According to ωB97X-D3(BJ), gaseous LaHEt2⁺ (doublet, rearranged, cation of: diethylhydridolanthanum) has a zero-point energy of 3.523 eV. According to r2SCAN-D4//ωB97X-D3(BJ), the gas-phase ion-pair dissociation e⁻ + SnF₂I → SnFI⁺ + F⁻ + e⁻ (remark: not checked against measurements) has a thermochemical threshold energy at 0 K of 9.07 eV.